Computed values

GGA-PBE gives monoclinic GeSi2C2Sn (#8) an energy of formation of 0.36 eV per atom.
SevenNet-0 (machine-learned potential) predicts that monoclinic cadmium hafnate (#12) has an energy of formation of -2.50 eV per atom.
PBE+D3 predicts that In6AlGaP8 (Pm) (remark: doubtful: it includes the strain energy of another functional's geometry) has an energy of formation of -0.31 eV per atom.
GGA-PBEsol gives triclinic CsK3Se5S (#1) an energy of formation of -0.81 eV per atom.
GGA-PBEsol gives ZrNb3B8 (P6/mmm) an energy of formation of -0.86 eV per atom.
r2SCAN meta-GGA gives orthorhombic HfWO5 (#26) an energy of formation of -2.65 eV per atom.
GGA-PBE predicts that Li6Hf2O7 (C2/c) has an energy of formation of -2.67 eV per atom.
GGA-PBE gives Ti2TaNbB8 (Pmmm) (remark: doubtful: it includes the strain energy of another functional's geometry) an energy of formation of -0.90 eV per atom.
RPBE predicts that CrMoB4 (Immm) (remark: doubtful: it includes the strain energy of another functional's geometry) has an energy of formation of -0.29 eV per atom.
r2SCAN meta-GGA predicts that orthorhombic HfVSi4 (#38) has an energy of formation of -0.38 eV per atom.
SevenNet-0 (machine-learned potential) gives orthorhombic Mg2Zn2SiGeO8 (#44) an energy of formation of -2.16 eV per atom.
GGA-PBE predicts that monoclinic GeHf2SnSi2N8 (#6) has an energy of formation of -0.84 eV per atom.
RPBE gives monoclinic Sc2AlN3 (#15) (remark: doubtful: it includes the strain energy of another functional's geometry) an energy of formation of -1.61 eV per atom.
r²SCAN+rVV10 gives HfCl4 (P2/c) (remark: doubtful: it includes the strain energy of another functional's geometry) an energy of formation of -2.17 eV per atom. In the lab, HfCl4 (P2/c) shows a formation enthalpy of -237 kcal/mol (298 K).
PET-OMat-S+D3(BJ) (machine-learned potential) predicts that Al2GaB3N3P3 (P31m) has an energy of formation of -0.72 eV per atom.
r2SCAN meta-GGA predicts that cubic Cs2NaAlH6 (#225) has an energy of formation of -0.33 eV per atom.
PET-MAD-S 1.6 (machine-learned potential) gives orthorhombic Pb4SnSeTeS3 (#44) an energy of formation of -0.58 eV per atom.
r2SCAN meta-GGA gives PtHgIn (P42/mmc) (remark: doubtful: it includes the strain energy of another functional's geometry) an energy of formation of -0.28 eV per atom.
DFT-LDA gives monoclinic W2MoSiGe5 (#5) an energy of formation of -0.08 eV per atom.
GGA-PBE predicts that HfNbC2 (P4/mmm) has an energy of formation of -0.82 eV per atom.
GGA-PBE gives TaW (Cmmm) (remark: doubtful: it includes the strain energy of another functional's geometry) an energy of formation of -0.04 eV per atom.
GGA-PBEsol gives tetragonal La8SnPb5 (#82) an energy of formation of -0.67 eV per atom.
PET-OMat-S (machine-learned potential) predicts that Ca2Br3Cl (Pm) has an energy of formation of -2.28 eV per atom.
DFT-LDA predicts that rhombohedral Al2NP (#160) has an energy of formation of -0.89 eV per atom.